crystal	symmetry	case	theory	M_tot(with vacancy) − M_tot(pristine) [Bohr magnetons]
HfAg6F12	R-3	neutral Ag vacancy	r²SCAN+rVV10	1
Sr4PdZn3	Pmm2	neutral Zn vacancy	r²SCAN	1
Nb4Tl4O13	F-43m	neutral O vacancy	r²SCAN	-3.2
GaY6Se4S	C2/m	neutral Ga vacancy	r²SCAN+rVV10	0.00
Nb2ScO6	P2_1/c	neutral O vacancy	r²SCAN	-4.98
Rh5WTi6	Cmmm	neutral Ti vacancy	r²SCAN	0.00
brownmillerite AlMnCa2O5	-	neutral O vacancy	r²SCAN	2
Al2MgGeN4	I-42m	neutral Al vacancy	r²SCAN	3
ordered GeTe0.75Se0.25	R3m	neutral Ge vacancy	r²SCAN+rVV10	0.00
TaY6O12	R-3	neutral O vacancy	r²SCAN	-2.11
ZrCu4S4	I-42m	neutral Cu vacancy	r²SCAN	0.00
CuBa2O3	Immm	neutral O vacancy	r²SCAN+rVV10	0.00
LaNiO3	R-3c	neutral O vacancy	GGA-PBEsol	0.55
ZrAg3Te4	P-43m	neutral Zr vacancy	r²SCAN+rVV10	0.00
Ti8C2N3	C2/m	neutral N vacancy	r²SCAN	0.00
InSiTe3	P-31m	neutral Si vacancy	r²SCAN+rVV10	0.00
Mn5O8	C2/m	neutral Mn vacancy	r²SCANh	3
rock-salt manganese mononitride	Fm-3m	neutral N vacancy	r²SCAN	0.04
AlGeO3	P-31m	neutral O vacancy	HSE	0.00
hexagonal antiperovskite Ba3SbN	-	neutral N vacancy	r²SCAN	0.00
Pd5Fe2	C2/c	neutral Fe vacancy	r²SCAN	-2.93
InSn2I5	I4/mcm	neutral I vacancy	r²SCAN+rVV10	0.00
LaBiOS2	P4/nmm	neutral S vacancy	r²SCAN+D4	0.00
Zr6O11	Pmm2	neutral O vacancy	r²SCAN	0.00
Ir2NiBa3O9	P6_3/mmc	neutral O vacancy	r²SCAN	-2
rock-salt YS	Fm-3m	neutral Y vacancy	r²SCAN	0.00
LaPdSb2	P4/nmm	neutral Sb vacancy	r²SCAN	0.00
RuRb2ONBr5	Pnma	neutral Ru vacancy	r²SCAN+rVV10	0.00
Bi2SnZn	I-42d	neutral Zn vacancy	r²SCAN+rVV10	0.00
Co2ZnS4	Fd-3m	neutral S vacancy	r²SCAN	0.00
TaNbC2	R-3m	neutral C vacancy	r²SCAN	0.00
Ti4KN5	R-3m	neutral N vacancy	r²SCAN	0.00